Calculated properties

We ran r²SCAN on ZnSi2O5 [P21] and found that its density is 3.11 g/cm³, its energy above competing phases is 23 meV/atom and its cohesive energy is 5.79 eV/atom.

When Mg₂PdPt [P2₁] is calculated with r²SCAN, the density is 9.02 g/cm³, the energy above competing phases is 130 meV/atom, the cohesive energy is 4.00 eV/atom and the states at Fermi level is 0.34 per eV per atom.